DFT results

Q: What does r²SCAN-D4/SMD//B3LYP-D4 give for the wet-etch step in which aqueous F⁻ breaks the Zr-O bond of the ZrO$_{2}$ cluster model Zr(OH)$_{3}$-OZr(OH)$_{3}$ (3 additional explicit water molecules, 1 M etchant, alternative to the lowest pathway found, incoming group binds to the metal first) (remark: this method missed its lab check; the metal has fewer neighbors than in many solids, so may react far more easily than its film; the metal may hold too few waters; ωB97M-V's barriers on metals are below measured ones; forms with a further bridge, which can be much lower, were left out)?
A: The Δ‡G at 25 °C (greatest increase from the reactants or any preceding local minimum) is 49.8 kJ mol⁻¹.

Q: What does r²SCAN-D4/SMD//B3LYP-D4 give for the aqueous cleavage of the Sn-O bond of Sn(CH3)(OH)2-OSn(OH)2CH3 (a cluster model of a tin-oxo resist) by HBr (3 further explicit waters, etchant at 1 mol/L, its parts already together, a path on which the metal first binds the new group) (remark: this method missed its lab check; rough, as its top isn't a saddle; the metal has fewer neighbors than in many solids, so may react far more easily than its film; the metal may hold too few waters; ωB97M-V's barriers on metals are below measured ones; forms with a further bridge, which can be much lower, were left out)?
A: The Δ‡G at 25 °C (greatest increase from the reactants or any preceding local minimum) is 45.1 kJ mol⁻¹ and the log10 of the per-bond transition state theory rate in s⁻¹ at 25 °C with 1 M preformed etchant complex is 4.9.

Q: What does PBE0-D3(BJ)/SMD//B3LYP-D4 give for the aqueous oxidation of the Si-Si bond of SiH-Si under the dimer of a nine-atom cage cut from Si(100) and capped with H (a cluster model of silicon) by H2O2 (3 more waters included explicitly, 1 mol dm⁻³ etchant, oxidation proceeds stepwise) (remark: this method missed its lab check)?
A: The Δ‡G at 25 °C (greatest increase from the reactants or any preceding local minimum) is 113.8 kJ mol⁻¹ and the common logarithm of the transition-state theory (TST) rate per bond per second in 1 molar etchant at 25 °C is -7.1.

Q: What does LC-ωPBE-D3(BJ)/SMD//B3LYP-D4 give for P-O bond cleavage in PH(O)(OCH$_{2}$CH$_{3}$)-OCH$_{2}$CH$_{3}$ by OH⁻ in aqueous solution (associative pathway, 3 additional explicit waters, etchant concentration 1 mol/L) (remark: this method missed its lab check)?
A: The Δ‡G at 25 °C (greatest increase from the reactants or any preceding local minimum) is 73.6 kJ mol⁻¹ and the common logarithm of the transition-state theory (TST) rate per bond per second in 1 molar etchant at 25 °C is -0.1.

Q: What does r²SCAN-D4/SMD//B3LYP-D4 give for the Si-Ge bond-breaking step in wet etching of SiGe (modeled by the SiH(GeH$_{3}$)F-GeH$_{3}$ cluster) by liquid water (microsolvated by 3 additional waters, in pure water, associative channel) (remark: this method missed its lab check; ωB97M-V's barriers for Ge and SiGe are far above those from measured etch rates)?
A: The Δ‡G at 25 °C (greatest increase from the reactants or any preceding local minimum) is 68.7 kJ mol⁻¹ and the per-bond log10 TST rate (rate in s⁻¹) in water alone at T = 25 °C is 0.8.

Task: estimate the ωB97M-V/C-PCM//B3LYP-D4 result for the aqueous cleavage of the Si-O bond of SiF3-OSi(OH)2F (a cluster model of SiO2) by HF (3 further explicit waters, etchant at 1 mol/L, associative path) (remark: this method missed its lab check).
Answer: Δ‡G at 25 °C (greatest increase from the reactants or any preceding local minimum) 31.2 kJ mol⁻¹ and common logarithm of the transition-state theory (TST) rate per bond per second in 1 molar etchant at 25 °C 7.3

Task: estimate the PBE0-D3(BJ)/SMD//B3LYP-D4 result for Si–N bond cleavage by aqueous OH⁻ in the silicon nitride cluster model Si(NH$_{2}$)(OH)$_{2}$-NHSiH$_{3}$ (associative pathway, 3 additional explicit waters, etchant concentration 1 mol/L) (remark: this method missed its lab check; probably overstates the barrier, as another protonated group would leave first; ωB97M-V's Si-N barriers are far below those from measured etch rates).
Answer: Δ‡G at 25 °C (greatest increase from the reactants or any preceding local minimum) 50.5 kJ mol⁻¹ and common logarithm of the transition-state theory (TST) rate per bond per second in 1 molar etchant at 25 °C 4.0

Task: estimate the r²SCAN-D4/SMD//B3LYP-D4 result for the aqueous cleavage of the Ge-H bond of GeH(GeH3)2-H (a cluster model of germanium) by water (helped by ethylenediamine) (associative pathway, 3 additional explicit waters, etchant concentration 1 mol/L) (remark: this method missed its lab check; rough, as its top isn't a saddle; ωB97M-V's barriers for Ge and SiGe are far above those from measured etch rates).
Answer: Δ‡G at 25 °C (greatest increase from the reactants or any preceding local minimum) 145.2 kJ mol⁻¹ and common logarithm of the transition-state theory (TST) rate per bond per second in 1 molar etchant at 25 °C -12.7

Task: estimate the DLPNO-CCSD(T)/CBS//B3LYP-D4 plus ωB97M-V/SMD solvation result for the reaction Si(SiH$_{3}$)$_{2}$F-SiH$_{3}$ + OH⁻ (Si-Si cleavage, aqueous, Si cluster model) (with 3 extra explicit water molecules and 1 M etchant, via an associative route other than the lowest route identified) (remark: this method missed its lab check).
Answer: Δ‡G at 25 °C (greatest increase from the reactants or any preceding local minimum) 26.9 kJ mol⁻¹

Task: estimate the r²SCAN-D4/SMD//B3LYP-D4 result for In-O bond breaking by H$_{3}$PO$_{4}$(aq) in In$_{2}$O$_{3}$ modeled as an In(OH)$_{2}$(H$_{2}$O)-OIn(OH)$_{2}$(H$_{2}$O) cluster (plus 3 explicit H2O, etchant conc. 1 M, route beginning with attachment of the incoming group to the metal) (remark: this method missed its lab check; the metal has fewer neighbors than in many solids, so may react far more easily than its film; the metal may hold too few waters; ωB97M-V's barriers on metals are below measured ones; forms with a further bridge, which can be much lower, were left out).
Answer: Δ‡G at 25 °C (greatest increase from the reactants or any preceding local minimum) 31.7 kJ mol⁻¹ and common logarithm of the transition-state theory (TST) rate per bond per second in 1 molar etchant at 25 °C 7.2

Task: estimate the r²SCAN-D4/SMD//B3LYP-D4 result for the aqueous oxidation of the Si-C bond of Si(OH)3-CH2SiH3 (a cluster model of SiC or SiCO) by H2O2 with F⁻ (3 extra explicit H2O, preassociated etchant at 1 mol/L, multistep oxidation) (remark: this method missed its lab check).
Answer: Δ‡G at 25 °C (greatest increase from the reactants or any preceding local minimum) 106.5 kJ mol⁻¹ and log10 of the per-bond transition state theory rate in s⁻¹ at 25 °C with 1 M preformed etchant complex -5.9

Task: estimate the LC-ωPBE-D3(BJ)/SMD//B3LYP-D4 result for the aqueous cleavage of the Si-C bond of Si(OH)3-CH2OH (a cluster model of a low-k film, as made or after a plasma) by HF2⁻ (associative pathway, 3 additional explicit waters, etchant concentration 1 mol/L) (remark: this method missed its lab check; B3LYP-D4 and ωB97M-V disagree, so the saddle may be misplaced).
Answer: Δ‡G at 25 °C (greatest increase from the reactants or any preceding local minimum) 146.1 kJ mol⁻¹ and common logarithm of the transition-state theory (TST) rate per bond per second in 1 molar etchant at 25 °C -12.8

Q: What does PBE0-D3(BJ)/SMD//B3LYP-D4 give for Si–O bond scission by water in the low-k SiOCH cluster model Si(OSiH$_{3}$)(CH$_{3}$)$_{2}$–OSiH$_{3}$ under aqueous conditions (associative mechanism in pure water, 3 extra explicit H2O, alternative to the lowest-energy path found) (remark: this method missed its lab check)?
A: The Δ‡G at 25 °C (greatest increase from the reactants or any preceding local minimum) is 127.2 kJ mol⁻¹.

Q: What does PBE0-D3(BJ)/SMD//B3LYP-D4 give for the aqueous cleavage of the Si-N bond of Si(OH)3-NHSiH3 (a cluster model of silicon nitride) by HF2⁻ (3 further explicit waters, etchant at 1 mol/L, associative path) (remark: this method missed its lab check; ωB97M-V's Si-N barriers are far below those from measured etch rates)?
A: The Δ‡G at 25 °C (greatest increase from the reactants or any preceding local minimum) is 54.3 kJ mol⁻¹ and the common logarithm of the transition-state theory (TST) rate per bond per second in 1 molar etchant at 25 °C is 3.3.

Q: What does PBE0-D3(BJ)/SMD//B3LYP-D4 give for the aqueous cleavage of the Si-O bond of Si(CH3)(OH)2-OSiH3 (a cluster model of a low-k organosilicate) by NH3 (3 further explicit waters, etchant at 1 mol/L, associative path) (remark: this method missed its lab check)?
A: The Δ‡G at 25 °C (greatest increase from the reactants or any preceding local minimum) is 106.2 kJ mol⁻¹ and the common logarithm of the transition-state theory (TST) rate per bond per second in 1 molar etchant at 25 °C is -5.8.

Q: What does PBE0-D3(BJ)/SMD//B3LYP-D4 give for the aqueous cleavage of the Sn-O bond of Sn(OH)3-OSn(OH)2CH3 (a cluster model of a tin-oxo resist) by HF2⁻ (3 further explicit waters, etchant at 1 mol/L, a path on which the metal first binds the new group) (remark: this method missed its lab check; another path, with a much lower barrier, may be taken instead; the metal has fewer neighbors than in many solids, so may react far more easily than its film; the metal may hold too few waters; ωB97M-V's barriers on metals are below measured ones; forms with a further bridge, which can be much lower, were left out)?
A: The Δ‡G at 25 °C (greatest increase from the reactants or any preceding local minimum) is 36.2 kJ mol⁻¹ and the common logarithm of the transition-state theory (TST) rate per bond per second in 1 molar etchant at 25 °C is 6.5.

Q: What does ωB97M-V/C-PCM//B3LYP-D4 give for the aqueous cleavage of the Zr-O bond of ZrF3-OZr(OH)3 (a cluster model of ZrO2) by F⁻ (3 further explicit waters, etchant at 1 mol/L, an alternative to the lowest path found, a path on which the metal first binds the new group) (remark: this method missed its lab check; the metal has fewer neighbors than in many solids, so may react far more easily than its film; the metal may hold too few waters; ωB97M-V's barriers on metals are below measured ones; forms with a further bridge, which can be much lower, were left out)?
A: The Δ‡G at 25 °C (greatest increase from the reactants or any preceding local minimum) is 81.3 kJ mol⁻¹.

Task: estimate the ωB97M-V/SMD//B3LYP-D4 result for acid hydrolysis of the Si–N bond in the silicon nitride cluster model Si(OH)$_{3}$-NHSiF$_{3}$ by H$_{3}$O⁺ in aqueous solution (associative pathway, 3 additional explicit waters, etchant concentration 1 mol/L) (remark: this method missed its lab check; probably too high, as the hydronium must stay beside the bond; ωB97M-V's Si-N barriers are far below those from measured etch rates).
Answer: Δ‡G at 25 °C (greatest increase from the reactants or any preceding local minimum) 81.0 kJ mol⁻¹, common logarithm of the transition-state theory (TST) rate per bond per second in 1 molar etchant at 25 °C -1.4 and base-10 logarithm of the second-order rate constant per bond in L/(mol·s) from the Eyring equation at 25 °C and infinite dilution -1.4

Task: estimate the ωB97M-V/C-PCM//B3LYP-D4 result for Si–Si bond rupture in aqueous medium with HF as the etching species (silicon represented by the cluster SiH$_{2}$(SiH$_{3}$)–SiH$_{3}$) (no further explicit waters, etchant at 1 mol/L, direct path with no adduct) (remark: this method missed its lab check).
Answer: Δ‡G at 25 °C (greatest increase from the reactants or any preceding local minimum) 191.1 kJ mol⁻¹ and common logarithm of the transition-state theory (TST) rate per bond per second in 1 molar etchant at 25 °C -20.7

Task: estimate the ωB97M-V/SMD//B3LYP-D4 result for the hydrolytic cleavage in water of the silicon–bromine bond on a halogen-etched silicon surface modeled as a SiH$_{2}$(SiH$_{3}$)–Br cluster (microsolvated by 3 additional waters, in pure water, associative channel) (remark: this method missed its lab check; rough, as its top isn't a saddle).
Answer: Δ‡G at 25 °C (greatest increase from the reactants or any preceding local minimum) 24.5 kJ mol⁻¹ and per-bond log10 TST rate (rate in s⁻¹) in water alone at T = 25 °C 8.5

Task: estimate the LC-ωPBE-D3(BJ)/SMD//B3LYP-D4 result for the breaking of the Si-Sn bond in a cluster model of SiGeSn, SiF$_{3}$-SnH$_{3}$, on reaction with HF$_{2}$⁻ in the aqueous phase (with 3 extra explicit water molecules and 1 M etchant, via an associative route other than the lowest route identified) (remark: this method missed its lab check; rough, as a constrained structure stands in for a saddle).
Answer: Δ‡G at 25 °C (greatest increase from the reactants or any preceding local minimum) 37.7 kJ mol⁻¹

Q: What does ωB97M-V/C-PCM//B3LYP-D4 give for the aqueous oxidation of the Si-Ge bond of Si(GeH3)2(OH)-GeH3 (a cluster model of SiGe) by H2O2 (3 further explicit waters, etchant at 1 mol/L, multistep oxidation) (remark: this method missed its lab check; ωB97M-V's barriers for Ge and SiGe are far above those from measured etch rates)?
A: The Δ‡G at 25 °C (greatest increase from the reactants or any preceding local minimum) is 89.5 kJ mol⁻¹ and the common logarithm of the transition-state theory (TST) rate per bond per second in 1 molar etchant at 25 °C is -2.9.

Task: estimate the ωB97M-V/SMD//B3LYP-D4 result for the aqueous cleavage of the Si-C bond of Si(OH)3-CH=CH2 (a cluster model of a low-k film, as made or after a plasma) by water (model with 3 extra explicit waters, reacting directly in pure water without forming an adduct) (remark: this method missed its lab check; a lower path may exist).
Answer: Δ‡G at 25 °C (greatest increase from the reactants or any preceding local minimum) 166.1 kJ mol⁻¹ and per-bond log10 TST rate (rate in s⁻¹) in water alone at T = 25 °C -16.3

Q: What does r²SCAN-D4/SMD//B3LYP-D4 give for the cleavage of the Si-N bond in Si(OH)$_{3}$-NHSiH$_{3}$ (a Si3N4 model cluster) by aqueous F⁻ (associative pathway, 3 additional explicit waters, etchant concentration 1 mol/L) (remark: this method missed its lab check; ωB97M-V's Si-N barriers are far below those from measured etch rates)?
A: The Δ‡G at 25 °C (greatest increase from the reactants or any preceding local minimum) is 48.3 kJ mol⁻¹ and the common logarithm of the transition-state theory (TST) rate per bond per second in 1 molar etchant at 25 °C is 4.3.